{"compound": "MgO", "space_group": "P-6m2", "experimental value": "MgO (Fm-3m): formation enthalpy = -601.23 kJ/mol, or -3.1157 eV/atom (298 K, combustion calorimetry)", "method": "DFT-r2SCAN", "E_form [eV per atom]": -2.89}